NiMoB2, (001) slab, thickness t ≈ 13 Å (ordered-cell indices), Co substitution at the outermost Ni sites | HSE12 | calculated band gap: 0.00 eV